DFT results

| Formula | Case | Functional | Remark | Mean Born effective charge Z*aa of Sn [e] | ⟨Z*bb⟩ of Sn [e] | Average Born effective charge of Sn along the c axis [e] | Mean Born effective charge Z*aa of O [e] | ⟨Z*bb⟩ of O [e] | Average Born effective charge of O along the c axis [e] |
|---|---|---|---|---|---|---|---|---|---|
| rutile-type SnO₂ | stress-free, space group P42/mnm, the ideal rutile cell's axes a ≤ b | PBEsol on r2SCAN+rVV10 geometries | not checked against measurements | 4.13 | 4.13 | 4.54 | -2.07 | -2.07 | -2.27 |